Simulation summary

tetragonal Sr₃HfRuO₇ (#107), under biaxial strain of +1.6% in the (001) plane by GGA-PBE → calculated bandgap 0.00 eV
Ga3AlP4 (Cm), +1.5% biaxial strain in the (001) plane by HSE06@PBE → calculated bandgap 1.99 eV
LiCaMg2 (P4/mmm), +1.2% biaxial strain in the (001) plane by GGA-PBE → calculated bandgap 0.00 eV
tetragonal Hf₃ZrO₈ (#115), +2.4% equibiaxial strain in (001), other strain components zero by PBE0@PBE → calculated bandgap 6.70 eV
monoclinic In₂GaAlO₆ (#8), +2% equibiaxial strain in (001), other strain components zero by PBE0@PBE → calculated bandgap 3.55 eV
rhombohedral ZnHfO₃ (#161) by LDA → calculated bandgap 3.31 eV
4H-SiC (P63mc), +2% uniaxial strain along [0001] by GW (G₀W₀@PBE) → calculated bandgap 2.91 eV; vs measured: unstrained SiC (4H, P63mc): band gap = 3.26 eV (300 K)
cubic Li₂Zn₃Te₄ (#215), under biaxial strain of -1.6% in the (111) plane by PBE0@PBE → calculated bandgap 2.99 eV